Simulation summary

formula	symmetry	functional	result
Bi2Ag3NaO6	C2/c	r²SCAN	net magnetic moment 0.00 μB per atom
EuCN2	R-3m	r²SCAN	net magnetic moment 1.75 μB per atom
Pb4Ba5Ra3	Pm	r²SCAN+rVV10	calculated band gap 0.17 eV
LuZrAl2	R3m	r²SCAN	density 6.58 g/cm³; energy above competing phases 11 meV/atom; cohesive energy 4.78 eV/atom; states at Fermi level 0.51 per eV per atom